Simulation summary

When SrSnPCl in R3m is calculated with revTPSS, the effective mass of electrons is 0.44 m0.

When NaSr3BiO6 in R-3c is calculated with WC, the effective mass of electrons is 0.43 m0.

When GeSiO4 in Pmma is calculated with PBE, the effective mass of electrons is 0.51 m0.

We ran PBEsol on Li4AsH in I41/a ([001] axis strained uniaxially by -0.75%) and found that its effective mass of electrons is 0.30 m0.

We ran GFN1-xTB (tight binding) on B6N5P in Cm (+2.4% biaxial strain in the (001) plane, other dimensions held) (remark: doubtful) and found that its effective mass of electrons is 2.17 m0.

When InAlO3 in R-3c is calculated with PBE, the effective mass of electrons is 0.28 m0.

When ScInAlN3 in I4mm is calculated with PBEsol (remark: doubtful), the effective mass of electrons is 0.30 m0.

When SnSi3Ge4 in P-4m2 ([001] axis strained uniaxially by +0.8%) is calculated with r2SCAN, the effective mass of electrons is 0.29 m0.

When SnGeSiN4 in I212121 is calculated with PBEsol, the effective mass of electrons is 0.24 m0.

When Na2NiAlF7 weberite is calculated with PBEsol (remark: doubtful), the effective mass of electrons is 4.37 m0.

When SnGeO4 in P21/c ((001)-plane biaxial strain: -0.5%) is calculated with PBE, the effective mass of electrons is 0.18 m0.

We ran rSCAN on Ge2ScSbTe5 in Cm and found that its effective mass of electrons is 0.11 m0.